Pt solute at the Σ7(21$\bar{3}$0)[0001] STGB in hcp Ru, Γ = 1/0.61 atoms/nm² by RPBE (remark: only its sign in r2SCAN was checked against measurements; the host has moments that may be an artifact) => change in ideal work of separation per segregant atom, Rice-Wang thermodynamic model, segregant remaining at its as-fractured site (negative if embrittling) -0.25 eV
ordered Ga$_{0.125}$Al$_{0.875}$N (Cm), Ir-for-Al substitution, ordered compound, not a random alloy, Wyckoff site 4b, 4 × N at d$_{avg}$ = 1.89 Å by r2SCAN meta-GGA (remark: this charge state isn't settled) => net atomic charge of Ir from Bader analysis, defect charge state -2 -0.02 e
amorphous HfO2 with 6.7 F per nm², surface Hf atom (bonded to 3 O and 3 F, and to O of the adsorbate; 2.7 Å below the adsorbate-free surface's top heavy atom) beside intact adsorbed EtOH, coverage 0.84 per nm² by r2SCAN+rVV10 (remark: one small patch, and a learned potential made the glass; the surface is metastable, as it has a lower form; a bond of the surface opens) => d$_{min}$(Hf–O) 1.97 angstrom, largest bond length d(Hf–O) 2.04 angstrom, d$_{min}$(Hf–F) 2.21 angstrom, largest bond length d(Hf–F) 2.23 angstrom, interatomic distance of the Hf-O bond (substrate to adsorbate) 2.20 angstrom
substitutional Zn on the Cu site at the coincidence-site-lattice interface between Al-terminated θ-CuAl$_2$(001) and bilayer graphene, 1 solute per 1.08 nm², 3:20 surface-cell coincidence, twist 15°, graphene strain 3.5% and -0.4% by r2SCAN+rVV10 (remark: not checked against measurements; an idealized interface, with no sites tried inside the graphene) => E$_{seg}$,FS (substitutional site in bulk CuAl$_2$, solute on the CuAl$_2$ fracture surface, negative if favourable) -0.05 eV
lone In adatom at a square-microfaceted A step on Hf(0001) by r2SCAN+rVV10 (remark: this method missed its lab check on barriers; the slab's magnetism may be an artefact) => terrace hopping barrier, upper terrace 0.205 eV, step-edge diffusion barrier (hopping along the step's foot) 0.411 eV, step-descent barrier by hopping, from the upper step edge 0.807 eV, Ehrlich–Schwoebel barrier for hopping (step-descent saddle energy minus terrace saddle energy) 0.687 eV, E$_{ex}$ for descent of the step (from the upper edge) 0.580 eV, Ehrlich–Schwoebel barrier for exchange (step-descent saddle energy minus terrace saddle energy) 0.461 eV
Si(310) (Fd$\bar{3}$m), 18.1 Å slab, relaxed in a 1×1 surface cell, cleaved through an atomic plane whose atoms are split between the two faces, Si atom 1.26 Å below the topmost atom by r2SCAN meta-GGA => outward relaxation relative to the bulk-terminated position 0.29 angstrom, lateral atomic relaxation from the bulk-truncated position 0.24 angstrom, partial charge from Bader analysis 0.28 e, minimum Si-Si distance 2.345 angstrom
gas-phase protolysis Rh(hfac)(CO)2 + CH3CH(CH3)OH → Rh(CH3CH(CH3)O)(CO)2 + Hhfac, Hhfac: hexafluoroacetylacetone (enol), hfac: hexafluoroacetylacetonate by transition-state theory with Eckart tunneling on PW6B95-D3(BJ)//ωB97X-D3(BJ) (remark: the same calculation in ωB97M-V missed its lab check on rates; a lower saddle may exist) => log10 rate constant (cm3 molecule-1 s-1, 100 °C, high-P limit) -34.6, log10 rate constant (cm3 molecule-1 s-1, 200 °C, high-P limit) -30.6, log10 rate constant (cm3 molecule-1 s-1, 300 °C, high-P limit) -28.0, log10 rate constant (cm3 molecule-1 s-1, 400 °C, high-P limit) -26.1
La- and Mo-codoped o-HfO$_2$ (Pca2₁), La at 12.5% and Mo at 6.25% of the cation sublattice, fully relaxed Hf$_{26}$La$_4$Mo$_2$O$_{64}$ supercell, one special quasi-random structure by HSE06 hybrid DFT (remark: not checked against measurements) => cell parameter a 5.363 angstrom, unit-cell edge b 5.118 angstrom, c 5.140 angstrom